Calculated properties

At the r²SCAN+rVV10 level, MnMoSe4 (Cm) shows a largest spin moment within a sphere of 2.92 μB. According to r²SCAN+rVV10, Ba3ZnO (Pm-3m) (remark: metallic, and in good metals electrons carry most of the heat) has a bulk over shear modulus of 2.24, a longitudinal sound speed of 3.24 km/s, a transverse sound speed of 1.72 km/s, a mean sound speed of 1.92 km/s, a Debye temperature of 180 K and a minimum lattice thermal conductivity of 0.37 W/(m K). At the r2SCAN level, Cu4Zn4Ga (I4/mmm) shows an interband ε2 (0.5 eV) of 25, an interband ε2 (0.75 eV) of 15, an interband ε2 (1 eV) of 14, an interband ε2 (1.25 eV) of 19, an interband ε2 (1.5 eV) of 20 and an interband ε2 (2 eV) of 16. At the r2SCAN level, AgZn3 (P-6m2) shows a mean Bader charge (Ag) of -0.19 e and a mean Bader charge (Zn) of 0.06 e. According to r2SCAN, Ni2IrSi (Fmmm) has a states at the Fermi level of 0.57 per eV per atom. According to r²SCAN+rVV10, Ge3Cl5F (Cm) has a hole mass (at 13° from [10−1]) of 4.0 m_e, a hole mass (along b) of 6.5 m_e and a hole mass (at 20° from [101]) of 6.8 m_e. At the r2SCAN level, Ti5Fe6Al (Immm) shows a reflectance (450 nm) of 61 %, a reflectance (550 nm) of 58 %, a reflectance (633 nm) of 57 % and a reflectance (650 nm) of 56 %. According to r2SCAN, LaY2HfN4 (P2/m) has a states at the Fermi level per eV per atom of its element (La 5d) of 0.21, a states at the Fermi level per eV per atom of its element (La 4f) of 0.043, a states at the Fermi level per eV per atom of its element (Y 4d) of 0.25, a states at the Fermi level per eV per atom of its element (Hf 5d) of 0.25 and a states at the Fermi level per eV per atom of its element (N 2p) of 0.056. At the r2SCAN level, CrFe2SnC (C2/m) shows a sizes of spin moments (with spin-orbit coupling, Cr) of 2.25 μB and a sizes of spin moments (with spin-orbit coupling, Fe) of 2.40 μB. At the r²SCAN+rVV10 level, C14H17ClN2O3 (P-1) shows an electrons per atom (filled shells, C 2p) of 2.7, a band centre from the valence band top (filled shells, C 2p) of -5.11 eV, an electrons per atom (filled shells, H 1s) of 0.7, a band centre from the valence band top (filled shells, H 1s) of -5.36 eV, an electrons per atom (filled shells, O 2p) of 4.5 and a band centre from the valence band top (filled shells, O 2p) of -4.10 eV. At the r2SCAN level, Hf4Fe3Pd (Pmmm) shows an energy of formation of -0.2 eV/atom. At the r²SCAN+rVV10 level, Ti13Te24 (P-1) shows a mean Bader basin volume (Ti) of 11.1 Å³ and a mean Bader basin volume (Te) of 35.1 Å³. At the r2SCAN level, Mg3Ag4 (I4/mmm) shows an absorption of a small sphere in water (400 to 700 nm) of 16 μm²/μm³ and an absorption of a small sphere in water (700 to 1350 nm) of 1.9 μm²/μm³. According to r2SCAN, YCu4Al8 (I4/mmm) has a unscreened plasma energy of free electrons of 4.46 eV, a lowest plasmon of 16.19 eV, a plasmonic quality −ε1/ε2 at 633 nm of 0.08, a sunlight absorbed by an opaque piece of 33 %, a daylight through a 10 nm film of 12 % and a width of hyperbolic range of 0.00 eV. At the r²SCAN+rVV10 level, C7H12N4O3S (P2_1) shows a mean electron mass of 2.00 m_e. At the r2SCAN level, Al4SnS7 (Pmn2_1) shows a hole mass (along c) of 1.6 m_e, a hole mass (along b) of 2.5 m_e and a hole mass (along a) of 12 m_e. At the r2SCAN level, YNi2GeP (I4mm) shows an electrons per atom (filled shells, Ge 4p) of 3.1, a band centre from the Fermi level (filled shells, Ge 4p) of -3.94 eV, an electrons per atom (filled shells, P 3p) of 3.8 and a band centre from the Fermi level (filled shells, P 3p) of -4.94 eV. According to r2SCAN, Pd2Pt3Sb2 (C2/m) has a reflectance (450 nm) of 50 %, a reflectance (550 nm) of 55 %, a reflectance (633 nm) of 59 % and a reflectance (650 nm) of 60 %. According to r2SCAN, Ta7B4C4 (Immm) has a permittivity at 633 nm (ε1) of 12 and a permittivity at 633 nm (ε2) of 31. According to r2SCAN, ScFe4Zn (F-43m) has a states at the Fermi level of 0.46 per eV per atom. At the r²SCAN+rVV10 level, SmBr2F (R3m) shows a nearest neighbours (Sm–F) of 2.33 Å and a nearest neighbours (Sm–Br) of 3.03 Å. At the r2SCAN level, NbFe5 (F-43m) shows a plasma frequency of 3.73 eV, a rms Fermi velocity of 3.40 ×10⁵ m/s, a resistivity times mean free path of 12.6 ×10⁻¹⁶ Ω m² and a spin polarisation of current of 6 %. According to r2SCAN, YSiS3 (P2_1/c) has a volume of 21 Å³/atom. At the r²SCAN+rVV10 level, C6H6NNaO3S (P21/c) shows an electrons per atom (filled shells, H 1s) of 0.6, a band centre from the valence band top (filled shells, H 1s) of -6.44 eV, an electrons per atom (filled shells, S 3p) of 1.5 and a band centre from the valence band top (filled shells, S 3p) of -7.48 eV.